Calculated properties

Ta6CN (P-31c), (11-22) surface
functional: DFT (r2SCAN)
surface formation energy: 2.6 J m-2

Cu₂SiTe₂Se (Cmc2₁, orthorhombic)
functional: Boltzmann equation in r2SCAN
Wigner coherence term as a fraction of the total lattice thermal conductivity at 300 K (r2SCAN, Boltzmann transport): 1.93 %
ratio of maximum to minimum directional lattice thermal conductivity at 300 K from the Boltzmann transport equation with the r2SCAN functional: 1.07
lowest principal lattice thermal conductivity at 300 K from the phonon Boltzmann equation with r2SCAN force constants: 4.79 W/(m K)
mean relative phonon linewidth at 300 K (r2SCAN): 1.5 %
BTE-calculated mean phonon thermal conductivity κph at 300 K using the r²SCAN functional: 4.95 W/(m K)